Computed values

Within transition-state theory on optB88-vdW//r2SCAN+rVV10, the reaction [C6H3N3]H* + RuO4 → [C6H3N3]ORuO2(OH)* at a full inhibitor layer of benzotriazole (bound by benzotriazole + NH2* → C6H4N3* + NH3; 3.4 per nm²) on amorphous Si$_3$N$_4$ with surface densities of 4.3 NH$_2$ and 4.3 NH per nm² (10 Pa gas pressure, 1.16 nm² cell) (remark: not checked against measurements; its edge-sharing tetrahedra may be unusually reactive; one patch of a glass that a learned potential made; the slab has a lower form; with estimated vibrations) is found to have an Arrhenius activation energy for reaction from the adsorbed state (250 °C) of 0.91 eV, a log10 of the rate constant from the adsorbed state in s⁻¹ at 250 °C of 3.0, a log10 of the rate constant of the reverse reaction in s⁻¹ at 250 °C of -2.1 and a log10 of the reaction probability at 250 °C of -5.9.
A boron–vacancy defect pair (B$_{Ga}$–V$_{Ga}$) in wurtzite GaN (charge 0, spin 3/2, about C1 symmetry, nucleus: Ga with 4 N at 1.92 to 2.00 Å, 2.0 Å from the atom with the most spin) was studied in DD-PBE0 on HSE06 geometries, where its e²qQ/h for ⁶⁹Ga equals 14.1 MHz and its net spin within the atom's Voronoi cell equals -0.003 electrons.
H-for-O substitution in a monoclinic HfO$_2$(010) stack with TiN(001) electrodes on both sides (1.8 Å from the outermost atomic plane of the electrode at interface 1, coordinated by 3 Hf and 1 Ti, 9.4×10¹³ cm⁻²) was studied in HSE06 (remark: one site in one model; not checked against measurements), where its ΔE$_f$ at the gate-electrode Fermi level, H$_2$ and O$_2$ molecules as references equals 5.06 eV.
Within r2SCAN+rVV10, MoO2Cl2 adsorbed on a full inhibitor layer of ethanol (bound by EtOH → C2H5O* + ½ H2; 4.2 per nm²) on bare platinum(111) (1.67 nm² supercell) (remark: not checked against measurements; the reference layer relaxed to a lower form) is found to have an adsorption energy of the intact molecule, negative when bound of -0.74 eV.
An ordered monolayer of the thiol C4H10S (R-SH → RS* + ½ H2, R = butyl) on bare Co(0001) (5.44 molecules per nm², 2 per cell) was studied in rev-vdW-DF2 (remark: not checked against measurements), where its average reaction energy per adsorbate (uncoated surface and gas as reference, negative = favourable) equals -1.97 eV, its reaction energy per unit area relative to the uncoated surface and gas-phase molecules (negative = favorable) equals -10.7 eV/nm² and its bare-substrate work function equals 5.23 eV.
Within LAK on r2SCAN geometries, an In atom (neighbours O at 2.03, 2.10, 2.30 and 2.44 Å; nearest metal In at 2.99 Å; 1.72 Å from the defect) with the most spin in its sphere at an O vacancy holding one H (charge 0; as H on metal; the missing O was bonded to 2 In, 1 Ga and 1 Zn; nearest metals In at 1.7 Å, In at 1.8 Å, Ga at 2.5 Å, Zn at 2.6 Å and Zn at 3.2 Å) in non-crystalline In–Ga–Zn oxide with [In]:[Ga]:[Zn] = 2:1:3 (remark: a learned potential made the glass; this form is never the stable one in HSE06) is found to have a spin-up minus spin-down s-electron count in the atomic PAW sphere of 0.075 electrons, a p spin population ρ$_p$ inside the atom's PAW sphere of 0.097 electrons and a d spin density integrated over the atom's PAW sphere of 0.010 electrons.
Within BEEF-vdW on rescaled rev-vdW-DF2 geometries, C diffusion in Mo toward the stepped (321) surface (from the preferred subsurface site in the top 2.15 Å to the preferred adsorption site, at 1.8 C atoms per nm²) is found to have a zero-point-exclusive overall barrier height of 0.97 eV.
A recoiling Si atom in SiO$_2$ (α-quartz type, PKA coordinated by 4 O, 180-atom supercell, 0 K, recoil direction [0.5 0.5 -1 -0.51], 36° from the direction to a bonded neighbor, impact parameter 0.7 Å with the O atom 3.4 Å ahead) was studied in r2SCAN molecular dynamics, where its highest kinetic energy reached by any atom except the primary knock-on atom after a recoil of 39.1 eV equals 9.1 eV and its highest kinetic energy reached by any atom except the primary knock-on atom after a recoil of 42.8 eV equals 9.7 eV.
Within ωB97M(2)//PBE0-D3(BJ), the gas-phase reaction Mo2Cl8 → 2 MoCl4 (remark: not checked against measurements; a ground state's spin is unsure) is found to have a dissociation enthalpy ΔH$_{diss}$ at 298 K of 58.4 kJ mol⁻¹.
Interstitial B in Rh in Fm-3m (most stable site, B next to 6 Rh) was studied in r²SCAN, where its lowest of the three local vibrational mode energies of B (host atoms fixed) equals 78 meV, its energy quantum of the second-highest of the three localised boron vibrations with the host held fixed equals 78 meV and its highest vibrational mode energy ħω of B (host atoms fixed) equals 78 meV.
adsorbed cyclic CH(Si)CHCHCHCH on the Ti$_5$Si$_3$(0001) surface exposing both Si and Ti was studied in r2SCAN+rVV10//rev-vdW-DF2 (remark: the same calculation in rev-vdW-DF2 missed its lab check; run without spin, with rev-vdW-DF2's change with spin added; the program warned about an electronic state; some starts fell apart, so it may be short-lived), where its energy of formation from SiH$_4$(g), CH$_4$(g) and H$_2$(g) equals 5.23 eV.
an isolated neutral V–Pd atom pair (lowest-lying state found, measured from the free-atom dissociation limit) was studied in scalar-relativistic PBE0 (remark: not checked against measurements), where its pair interaction energy at an interatomic distance of 0.6 Å equals 986.5 eV, its pair interaction energy at an interatomic distance of 0.7 Å equals 544.8 eV, its pair interaction energy at an interatomic distance of 0.8 Å equals 311.3 eV, its pair interaction energy at an interatomic distance of 0.9 Å equals 185.0 eV, its pair interaction energy at an interatomic distance of 1 Å equals 112.8 eV and its pair interaction energy at an interatomic distance of 1.1 Å equals 68.90 eV.
A free-standing 0.76 nm thick (110) film of Cu in Fm-3m (6 atomic layers, with 5.5 H atoms/nm² adsorbed in an ordered layer on the top face) was studied in r²SCAN, where its adsorption height of H relative to the highest film atom equals 1.08 angstrom and its shortest H–Cu adsorbate–substrate distance equals 1.63 angstrom.
the gas-phase oxidative addition RhCp(CO) + CH4 → RhH(CH3)Cp(CO) was studied in PW6B95-D3(BJ)//ωB97X-D3(BJ) (remark: the same calculation in ωB97M-V missed its lab check on activation energies), where its enthalpy of the singlet transition state for step 2 of 2 relative to the separated reactants at 298 K equals -18.7 kJ mol⁻¹.
Within PBE0-D3(BJ)//ωB97X-D3(BJ), the gas-phase dissociative ionization e⁻ + FeI2(CO)2 → FeI(CO)2⁺ + I + 2 e⁻ (remark: not checked against measurements; a ground state's spin is unsure) is found to have a thermodynamic threshold energy at 0 K of 9.88 eV.
Within transition-state theory on optB88-vdW//r2SCAN+rVV10, (cyclopentadienyl)tris(dimethylamido)hafnium adsorbed on a full inhibitor layer of benzenethiol (bound by PhSH → C6H5* + S* + ½ H2; 1.9 per nm²) on bare Ru(0001) (1.57 nm² cell, gas at 10 Pa) (remark: not checked against measurements; with estimated vibrations) is found to have a lg θ$_{eq}$ for molecular adsorption at 250 °C, with no reactions considered of -5.8.